Calculated properties

CHGNet 0.3.0 (machine-learned potential) run on hexagonal W4GaAlC2 in P-6m2, #187, -1% uniaxial deformation along [0001] finished: total energy per atom referenced to zero strain = 0.290 meV/atom, uniaxial stress (tension positive) = -0.676 GPa
RPBE run on NbSnS4, sheet, +1.5% uniaxial strain in its plane, at right angles to a shortest lattice vector finished: vacuum work function = 5.62 eV
HSE run on orthorhombic BaCl2 (barium chloride) in Pnma, #62 finished: calculated E_g^dir = 6.274 eV
PET-OMat-S (machine-learned potential) run on rhombohedral GdInN2 in R-3m, #166, ε_biax = +1% in the (0001) plane finished: volume = 14.5 Å³/atom
LDA run on ScGaN2 in R-3m, -0.5% biaxial strain in the (0001) plane finished: calculated bandgap energy = 1.35 eV
r²SCAN run on CrOF, 2D sheet finished: electron affinity = 4.93 eV
GGA-PBE run on Sn5Ge3Si2 in Cm finished: lattice parameter along the a axis = 14.40 Å, b = 4.335 Å, cell length c = 10.64 Å, crystal density = 4.979 g/cc, average nearest-neighbour interatomic distance = 2.573 Å, β (conventional cell) = 119.4 degrees
r²SCAN run on Sn2GeSi5 in P3m1 finished: formation enthalpy = 0.17 eV atom⁻¹
GGA-PBE run on monoclinic SbGaPAs in Pm, #6 finished: volume = 25.8 Å³/atom
SevenNet-l3i5 (machine-learned potential) run on cubic NaPb2ReO6 in Fm-3m, #225 finished: volume = 14.1 Å³/atom
r²SCAN run on orthorhombic BiNbTe4 in Imma, #74, ε_biax = +1% in the (010) plane finished: total energy per atom referenced to zero strain = 0.890 meV/atom, average in-plane normal stress (+ tensile, − compressive) = 0.438 GPa
SevenNet-0 (machine-learned potential) run on orthorhombic YZnSn in Ima2, #46 (remark: doubtful: it relaxed to a cell whose proportions differ from the given one's by over 8%) finished: Hill-averaged shear modulus G_H = 10.36 GPa, E_VRH = 29.40 GPa, Voigt-Reuss-Hill Poisson ratio ν_VRH = 0.419, longitudinal sound speed in the polycrystalline material = 3.374 km/s, v_t (polycrystal) = 1.262 km/s, Debye temperature derived from elastic moduli = 149.4 K
PET-OMat-S (machine-learned potential) run on monoclinic PbSi5C2Ge4 in Cm, #8 finished: formation enthalpy = 0.32 eV atom⁻¹
GGA-PBEsol run on hexagonal TiNbAlC in P-6m2, #187, P-6m2-type order, 33% pairs of dissimilar atoms finished: DOS within ~0.4 eV of E_F = 0.342 states/eV per atom, energy relative to the ordered P-3m1 structure = -22.99 meV/atom
GGA-PBEsol run on Ir7Ni in C2/m, -1.2% biaxial strain in the (100) plane finished: lattice parameter along the a axis = 9.362 Å, b = 5.311 Å, cell length c = 4.590 Å, crystal density = 21.63 g/cc, average nearest-neighbour interatomic distance = 2.641 Å, minimum first-shell distance around Ir = 2.621 Å
GGA-PBE run on GaS (gallium(II) sulfide), 2D sheet, using the GaSe cell parameters finished: calculated E_g^dir = 1.446 eV